{"formula": "C7H4ONBr", "sg": "P21", "xc": "r2SCAN+rVV10", "electron mass (at 3° from a) [m_e]": 6.0, "electron mass (along b) [m_e]": 7.2, "electron mass (at 3° from the normal to the ab plane) [m_e]": 34}
{"formula": "AgCr2O8Pm", "sg": "No. 119", "xc": "DFT (r2SCAN)", "electron mass (in the ab plane) [m_e]": 1.5, "electron mass (along c) [m_e]": 1.7}
{"formula": "ordered Hf0.5Zr0.5O2", "sg": "No. 125", "xc": "DFT (r2SCAN)", "electron mass (in the ab plane) [m_e]": 0.97, "electron mass (along c) [m_e]": 0.81}
{"formula": "RbBe2MoF8", "sg": "R-3", "xc": "r2SCAN+U", "electron mass (in the ab plane) [m_e]": 30}
{"formula": "F5Mn", "sg": "No. 62", "xc": "r2SCAN+U+rVV10", "electron mass (along b) [m_e]": 3.0, "electron mass (along a) [m_e]": 3.4}
{"formula": "Br2ClN3Sr6", "sg": "No. 164", "xc": "DFT (r2SCAN)", "electron mass (in the ab plane) [m_e]": 0.55, "electron mass (along c) [m_e]": 0.61}
{"formula": "H2HgS", "sg": "No. 12", "xc": "r2SCAN+rVV10", "electron mass (along a) [m_e]": 0.12, "electron mass (along b) [m_e]": 0.74, "electron mass (along c) [m_e]": 1.4}
{"formula": "perovskite DyGaO3", "xc": "DFT (r2SCAN)", "electron mass (along a) [m_e]": 0.40, "electron mass (along c) [m_e]": 0.47, "electron mass (along b) [m_e]": 0.50}
{"formula": "H2PoZr", "sg": "No. 160", "xc": "DFT (r2SCAN)", "electron mass (in the ab plane) [m_e]": 0.33, "electron mass (along c) [m_e]": 0.36}
{"formula": "CaMoO6Sr2", "sg": "No. 14", "xc": "DFT (r2SCAN)", "electron mass (along b) [m_e]": 1.0, "electron mass (at 10° from a) [m_e]": 1.2, "electron mass (at 10° from the normal to the ab plane) [m_e]": 1.6}
{"formula": "KSmMgCl6", "sg": "P-31c", "xc": "r2SCAN+rVV10", "electron mass (in the ab plane) [m_e]": 2.1, "electron mass (along c) [m_e]": 7.9}
{"formula": "CdMg30O32Zn", "sg": "No. 123", "xc": "DFT (r2SCAN)", "electron mass (in the ab plane) [m_e]": 0.38, "electron mass (along c) [m_e]": 0.39}